DFT results

rev-vdW-DF2 predicts that the reaction SiHI2* → SiHI* + I* on Si-terminated NbSi2(10-12) (remark: this method missed its lab check; no saddle, as the path falls straight to the products) has a barrier along the proposed path, relative to the adsorbed reactant of 0.05 eV.

ωB97M-V/C-PCM//B3LYP-D4 predicts that the aqueous cleavage of the Ge-O bond of Ge(OH)2F-OGe(OH)3 (a cluster model of GeO2) by H3PO4 (3 further explicit waters, etchant at 1 mol/L, associative path) (remark: this method missed its lab check) has a Gibbs free energy of the reactant complex relative to the separated reactants at 25 °C of 2.5 kJ mol⁻¹, an activation free energy from the separated reactants to the first transition state (Ge–O bond formation) at 25 °C of -2.9 kJ mol⁻¹, a ΔG of the first intermediate (adduct) vs. separated reactants at 25 °C of -15.5 kJ mol⁻¹, a ΔG‡(TS2, H transfer) measured from the separated reactants at 25 °C of 20.7 kJ mol⁻¹, a G(INT2, adduct) − G(separated reactants) at 25 °C of -0.7 kJ mol⁻¹ and a relative Gibbs energy of TS3 (Ge-O scission, 25 °C, separated reactants = 0) of 43.7 kJ mol⁻¹.

ωB97M-V without VV10//ωB97X-D3(BJ) predicts that gaseous SnEt3 (name: triethyltin) (remark: not checked against measurements) has a mean electronic polarisability at zero frequency of 18.4 Å3.

DD-RSH-CAM predicts that a Ge_Nb center in trigonal lithium niobate (remark: this charge state isn't settled) has a r_min(Ge–O), charge state q = -3 of 1.94 Å and a displacement of Ge from the lattice site in charge state -3 of 0.19 Å.

LDA + Kubo-Greenwood on PBEsol geometries predicts that randomly distributed Re vacancies in ReAl6 (Cmcm) (43% of Re sites, equivalent to 6.1 per 100 total lattice sites, no thermal vibrations, isotropic average) (remark: not checked against measurements; the perfect host distorts too) has an electrical resistivity in the T → 0 limit of 82.4 uOhm cm and a specific residual resistivity of the defects ρ0/c of 13 μΩ cm per % of sites.

transition-state theory on r2SCAN+rVV10 predicts that the reaction RuO3(OH)* + H2 → RuHO2(OH)2* on TiN(111), with a full layer of O in the places of the next N, and H on one O in three, carrying the product of O-H* + RuO4 → O* and (RuO4·H)* (0.93 nm² cell, gas at 10 Pa) (remark: not checked against measurements; a structure isn't fully relaxed; includes a rearrangement of the surface; the adsorbed molecule has a nearly broken bond; the reference surface relaxed to a lower form) has an Ea(from adsorbed state, 250 °C) in the Arrhenius rate law of 1.07 eV, a log10(ν / s⁻¹) of the reaction out of the adsorbed state at 250 °C of 13.3, a log10 of the forward rate constant from the adsorbed state (s⁻¹) at 250 °C of 3.0 and a log10(forward TOF / s⁻¹) at 250 °C, without the back reaction of 2.0.

LAK on r2SCAN geometries gives an In atom (bonded to 6 O at 2.04 to 2.56 Å) in InGaZnO4 (amorphous, quench rate = 270 K/ps) (quenched sample no. 2, free of defects) (remark: such values missed their lab check, which had only other elements; a learned potential made the glass) a ¹¹⁵In quadrupolar coupling constant C_Q of -337 MHz.

r2SCAN+rVV10 predicts that a surface N atom (bonded to 2 Si, and to Hf of the adsorbate; 1.4 Å below the adsorbate-free surface's top heavy atom) beside the adsorbed product of the step N-HfCl(NH2)2* + NH3 → N-Hf(NH2)3* + HCl (earlier: HfCl4 binds at N-H and loses Cl as HCl, then NH3 replaces the grafted group's Cl with NH2, releasing HCl (twice)) on β-Si3N4(0001) surface with 6.0 NH2 and 6.0 NH groups per nm² (surface concentration Γ = 0.67 nm⁻²) (remark: the product may have lower forms) has a minimum bond distance r_min(N–Si) of 1.69 Å, a longest N–Si bond length of 1.70 Å and a d(N–Hf_ads) of 2.19 Å.

PBE0-D3(BJ) gives gaseous WF4Cl2 a permanent dipole moment of 0.00 D, a HOMO energy, E_HOMO of -10.36 eV, a computed HOMO–LUMO gap of 5.43 eV, a zero-point vibrational energy (ZPVE) of 32.3 kJ mol⁻¹, a S° at T = 298 K of 383 J/(mol K) and a harmonic vibrational frequency of the most intense IR band of 700 cm⁻¹.

HSE06 ΔSCF on r2SCAN geometries gives the metal atom (of those within 4 Å) whose 1s level changes most at an O vacancy (charge +2) in amorphous indium gallium zinc oxide with an atomic ratio of In:Ga:Zn = 5:1:3 (remark: not checked against measurements; a learned potential made the glass; most sites include a lasting rearrangement of the glass) a 1σ width of the Zn 2p core-level shift (CLS) distribution for the 6 sites where that species is Zn of 0.47 eV.

RPBE on rescaled r2SCAN geometries gives a free-standing 0.44 nm thick (100) film of CoSi (P213) (8 atomic layers, both faces Co/Si-terminated and cut 0.87 Å above the next Co/Si layer, 300 K, current along the more conductive in-plane <100> axis) (remark: not checked against measurements; the relaxation wasn't fully converged; functionals differ widely on its moments; a lower magnetic state may have been missed) a ballistic conductance per unit width G/W of 2.08 G₀/nm, a Sharvin conductance per unit cross section GSh/A of 0.362 ×10¹⁵ S/m², a ballistic conductance per unit area relative to bulk of 4.80 and a conductivity ratio σ/σ_bulk assuming equal, constant relaxation times of 5.75.

r2SCAN+rVV10//rev-vdW-DF2 gives the reaction CH2NH* → CH2N* + H* on Al-terminated γ-TiAl(110) (remark: not checked against measurements; the slab's lower magnetic state isn't used) a reaction energy for separately adsorbed reactants and products of -1.05 eV.